Simulation summary

compound & system & functional & remark & height of the mobile cation above the layer's middle [Å] \\
\hline
monolayer CuInP2S6 in the CuInP2S6-type structure & at -1% biaxial strain, relaxed from a polar start, dipole pointing up & DFT (LDA) & the same calculation in r2SCAN+rVV10 missed its lab check & 1.376 \\
a CuInP2S6-type monolayer of CuInP2Se6 & relaxed from a polar start, dipole pointing up & DFT (LDA) & the same calculation in r2SCAN+rVV10 missed its lab check & 1.302 \\